First-principles data

N-for-O substitution with extra F near the interface of a-SiO2 capping a-InGaZnO4 (model 2), at a depth of 6.4 Å in amorphous InGaZnO4 from interface 1 by TASK (remark: one site in one model; one charge is only metastable; the glass itself may hold the carrier; includes a wider rearrangement of the stack; the same calculation in HSE06 missed its lab check) → (+2/+1) charge transition level above the VBM of amorphous InGaZnO4 -0.18 eV
N replacing O near the interface of an amorphous Al2O3 layer on amorphous InGaZnO4, at a depth of 0.2 Å in amorphous InGaZnO4 from interface 1 by HISS (remark: one site in one model; includes a wider rearrangement of the stack; the same calculation in HSE06 missed its lab check) → (+4/+2) charge transition level above the VBM of amorphous InGaZnO4 2.22 eV
O interstitial near the amorphous HfO2/amorphous InGaZnO4 interface, amorphous InGaZnO4 layer, 1.4 Å away from interface 1, bonded to 1 oxygen when the charge is +2, and to 1 gallium and 3 zinc when it is -2 by TASK (remark: one site in one model; one charge is only metastable; the glass itself may hold the carrier; the defect moves or rebonds away from this site; the same calculation in HSE06 missed its lab check) → (+1/0) charge transition level above the VBM of amorphous InGaZnO4 -0.13 eV